Simulation summary

Crystal	Case	Theory	Remark	Result
amorphous indium zinc oxide with an atomic In:Zn ratio of 1:5	Zn atom (neighbours O at 1.93, 1.94, 1.95 and 2.09 Å; nearest metal Zn at 2.68 Å; 3.91 Å from the defect) at interstitial H (charge +1; as a hydroxyl; nearest metals Zn at 2.4 Å, Zn at 2.5 Å, Zn at 2.6 Å, Zn at 2.6 Å and Zn at 2.7 Å)	LAK on r2SCAN geometries	such values missed their lab check; a learned potential made the glass; includes a lasting rearrangement of the glass	⁶⁷Zn C_Q 17.1 MHz; quadrupolar asymmetry parameter η_Q 0.41
amorphous InGaZnO4 of low density (5.24 g/cm³)	Zn atom (bonded to 4 O; 2.98 Å from the defect) at interstitial H (charge -1; as a hydroxyl; nearest metals Ga at 2.5 Å, Zn at 2.5 Å, In at 2.7 Å, Zn at 3.0 Å and In at 3.1 Å)	LAK on r2SCAN geometries	such values missed their lab check; a learned potential made the glass; it may ionize in a larger cell; metals trap two of the electrons, and in HSE06 such forms are almost never as stable as charge +1; includes a lasting rearrangement of the glass	⁶⁷Zn C_Q -20.7 MHz
a-InGaZnO (In:Ga:Zn = 1:3:2)	Zn atom (bonded to 4 O; 3.32 Å from the defect) at interstitial H (charge -1; as H on metal; nearest metals Zn at 1.7 Å, In at 1.8 Å, Ga at 2.8 Å, In at 3.2 Å and Zn at 3.2 Å)	HSE06 on r2SCAN geometries	such values missed their lab check; a learned potential made the glass; the structure isn't a minimum in HSE06; usually not the lowest form at this charge; the sign means little, as η is near 1	⁶⁷Zn C_Q 24.4 MHz
amorphous In-Zn oxide (In:Zn = 1:3)	Zn atom (bonded to 4 O; 3.66 Å from the defect) at an O vacancy holding two H (charge 0; as two H on metals; the missing O was bonded to 3 In and 1 Zn; nearest metals In at 2.1 Å, Zn at 2.1 Å, In at 2.2 Å, In at 2.6 Å and Zn at 2.9 Å)	r²SCAN	such values missed their lab check; a learned potential made the glass	⁶⁷Zn C_Q -24.4 MHz; quadrupolar asymmetry parameter η_Q 0.57
a-InGaZnO (In:Ga:Zn = 3:1:2)	Zn atom (bonded to 5 O; to 3 O without the defect; 2.31 Å from the defect) at interstitial H (charge +1; as a hydroxyl; nearest metals Zn at 2.3 Å, Zn at 2.3 Å, In at 2.6 Å, In at 2.9 Å and In at 3.0 Å)	HSE06 on r2SCAN geometries	such values missed their lab check; a learned potential made the glass	⁶⁷Zn C_Q 31.3 MHz
a-InGaZnO (In:Ga:Zn = 4:2:3)	Zn atom (bonded to 3 O; to 4 O without the defect; 2.50 Å from the defect) at interstitial H (charge -1; as a hydroxyl; nearest metals Ga at 2.3 Å, Zn at 2.5 Å, Zn at 2.5 Å, Zn at 2.5 Å and Ga at 2.6 Å)	r²SCAN	such values missed their lab check; a learned potential made the glass; it may ionize in a larger cell; metals trap two of the electrons, and in HSE06 such forms are almost never as stable as charge +1; the sign means little, as η is near 1	⁶⁷Zn C_Q -12.8 MHz; quadrupolar asymmetry parameter η_Q 0.91
amorphous In-Ga-Zn oxide (In:Ga:Zn = 1:1:2)	Zn atom (bonded to 4 O; 3.21 Å from the defect) at interstitial H (charge -1; as H on metal; nearest metals Zn at 1.6 Å, Zn at 1.9 Å, Zn at 2.6 Å, Ga at 2.8 Å and Zn at 3.2 Å)	LAK on r2SCAN geometries	such values missed their lab check; a learned potential made the glass; usually not the lowest form at this charge	⁶⁷Zn C_Q 13.5 MHz
amorphous gallium zinc oxide with an atomic Ga:Zn ratio of 2:1	Zn atom (bonded to 4 O; 2.63 Å from the defect) at interstitial H (charge -1; as a hydroxyl; nearest metals Ga at 2.5 Å, Ga at 2.5 Å, Zn at 2.6 Å, Zn at 2.7 Å and Ga at 3.1 Å)	r²SCAN	such values missed their lab check; a learned potential made the glass; metals trap two of the electrons, and in HSE06 such forms are almost never as stable as charge +1; includes a lasting rearrangement of the glass	⁶⁷Zn C_Q -14.0 MHz; quadrupolar asymmetry parameter η_Q 0.87
a-InGaZnO (In:Ga:Zn = 1:3:6)	Zn atom (bonded to 3 O; 3.53 Å from the defect) at interstitial H (charge -1; as H on metal; nearest metals Zn at 1.7 Å, Zn at 1.7 Å, Zn at 2.9 Å, Ga at 3.0 Å and Zn at 3.3 Å)	r²SCAN	such values missed their lab check; a learned potential made the glass; usually not the lowest form at this charge; includes a lasting rearrangement of the glass	⁶⁷Zn C_Q 57.2 MHz; quadrupolar asymmetry parameter η_Q 0.55
amorphous In-Ga-Zn oxide (In:Ga:Zn = 2:1:3)	Zn atom (bonded to 5 O; 3.53 Å from the defect) at an O vacancy (charge 0; the missing O was bonded to 1 In, 1 Ga and 2 Zn; nearest metals Zn at 1.7 Å, In at 1.7 Å, Ga at 2.0 Å, Zn at 2.4 Å and Zn at 3.5 Å)	LAK on r2SCAN geometries	such values missed their lab check; a learned potential made the glass; it may ionize in a larger cell; includes a lasting rearrangement of the glass; the sign means little, as η is near 1	⁶⁷Zn C_Q -11.1 MHz
a-InGaZnO (In:Ga:Zn = 3:1:1)	Zn atom (bonded to 4 O at 1.92 to 2.01 Å), quenched structure 4, no defects	r2SCAN with semicore states	such values missed their lab check; a learned potential made the glass	⁶⁷Zn C_Q -18.7 MHz
a-InGaZnO (In:Ga:Zn = 5:1:3)	Zn atom (bonded to 4 O; 3.31 Å from the defect) at an O vacancy holding one H (charge -1; as H on metal; the missing O was bonded to 2 In, 1 Ga and 1 Zn; nearest metals Ga at 2.0 Å, In at 2.2 Å, In at 2.2 Å, Zn at 2.3 Å and In at 3.4 Å)	LAK on r2SCAN geometries	such values missed their lab check; a learned potential made the glass; it may ionize in a larger cell; metals trap two of the electrons, and in HSE06 such forms are almost never as stable as charge +1; the sign means little, as η is near 1	⁶⁷Zn C_Q -16.4 MHz